r2SCAN on HSE06 geometries gives interstitial Sc in diamond cubic Si in Fd-3m (charge +2, spin 1/2, about C3v symmetry, nucleus: Si with 4 Si at 2.35 Å, 5.97 Å from the atom with the most spin, mean of 3 alike) a net unpaired spin inside the atomic Voronoi polyhedron of 0.006 electrons.